DFT results

Pb2ZrTiO6 in R3m, Sb on Zr's site; DFT (r2SCAN) (remark: this charge state isn't settled); nearest-neighbour Sb–O distance, charge state -1: 2.02 angstrom; Sb dopant offset from the lattice site at q = -1: 0.12 angstrom
cubic strontium titanium oxide, Sb_{Ti} defect; hybrid DFT (HSE06); nearest-neighbour Sb–O distance, charge state +1: 1.95 angstrom; Sb dopant offset from the lattice site at q = +1: 0.00 angstrom